| compound | system | method | remark | result |
|---|---|---|---|---|
| clean Ru(0001) surface | reaction [C5H9O2]* + Ru(tmm)(CO)3 → [C5H9O2]Ru(tmm)(CO)2* + CO (Ru(tmm)(CO)3 = tricarbonyl(trimethylenemethane)ruthenium) at a full inhibitor layer of pivalic acid (bound by tBuCOOH → C5H9O2* + ½ H2; 3.8 per nm²), less one molecule per cell,, 1.57 nm² cell | optB88-vdW//r2SCAN+rVV10 | not checked against measurements; the separated products may be too high | reaction energy (from the separated reactants to the separated products) 0.93 eV |
| bare Mo(110) | reaction AlMe3 → C3H8Al* + H* (by C-H scission; AlMe3 = trimethylaluminium), 1.12 nm² cell | optB88-vdW//r2SCAN+rVV10 | not checked against measurements | reaction energy (from the separated reactants to the adsorbed products, with the surface annealed) -2.61 eV |